Calculated properties

crystal & space group & theory & result \\
\hline
BaCaRh$_4$ & F$\bar{4}$3m & r2SCAN & Fermi-level DOS projected onto Ba 5d orbitals (per eV per Ba atom) 0.18; Fermi-level DOS projected onto Ca 3d orbitals (per eV per Ca atom) 0.098; Fermi-level DOS projected onto Rh 4d orbitals (per eV per Rh atom) 1.05 \\
V(SO$_4$)F$_3$ & Pbcn & r2SCAN+rVV10 shifted to the HSE06 gap & n(0) 1.98; high-frequency dielectric constant 3.91; n(589 nm) 2.34; long-wavelength Δn 0.374; birefringence at 589 nm 0.961; absorption threshold for vertical transitions at α = 1 μm⁻¹ 2.05 eV \\
CsCuCrTe$_2$Se & P2$_1$/m & r2SCAN+rVV10 & magnetic moment on the copper atom -0.04 μ_B; magnetic moment on the chromium atom 2.96 μ_B; magnetic moment on the selenium atom -0.08 μ_B \\
Cs$_3$K$_3$MnCl$_8$ & R$\bar{3}$m & r2SCAN+U+rVV10 shifted to the HSE06 gap & n$_{⊥c}$ (λ = 589 nm) 1.58; real part of the refractive index for E ∥ c at 589 nm 1.59 \\
Tl$_3$MoO$_3$F$_3$ & R3 & r2SCAN shifted to the HSE06 gap & n$_{⊥c}$ (λ = 589 nm) 2.20; real part of the refractive index for E ∥ c at 589 nm 2.05 \\
HfPd$_5$ & Cmmm & r2SCAN & V$_{zz}$(Hf) 3.28 ×10²¹ V/m²; Hf quadrupolar asymmetry parameter η$_Q$ 0.59; abs(C$_Q$) for Hf 267 MHz; maximum hafnium nuclear quadrupole resonance (NQR) frequency 55.1 MHz \\
BaAu$_2$(SO$_4$)$_4$ & C2/m & r2SCAN & shear modulus G 13.6 GPa; elastic modulus 32.7 GPa; ν 0.20; D$_{calc}$ 4.01 g/cm3; B 10.6 GPa; universal anisotropy 4.6 \\
CuInTiTe3 & P21/m & r2SCAN+rVV10 & reflectance at a wavelength of 450 nm 42 %; reflectance at a wavelength of 550 nm 46 %; reflectance at a wavelength of 633 nm 49 %; reflectance at a wavelength of 650 nm 49 % \\